DFT results

compound & case & method & remark & BE(N 1s) relative to E$_{vac}$ of the surface prior to adsorption (single-line experimental calibration) [eV] & E$_{B}$(N 1s) − E$_{B}$(substrate N 1s) [eV] & initial-state contribution to the N 1s core-level shift relative to the substrate peak [eV] & N 1s XPS shift due to final-state effects, measured from the substrate's own peak [eV] \\
\hline
bare (0001) face of beta-Si$_{3}$N$_{4}$ & surface N atom (bonded to 2 Si, and to Si of the adsorbate; 0.1 Å below the adsorbate-free surface's top heavy atom; one of 2 alike) beside intact adsorbed Si2Cl6, coverage 0.67 per nm² & r²SCAN ΔSCF on r²SCAN+rVV10 geometries & its lab check passed, but had no case like this; the surface is metastable, as it has a lower form; partly dissociated, with a bond stretched by over 18%; at best metastable, as a reacted form is lower & 402.81 & 0.18 & 0.46 & -0.28 \\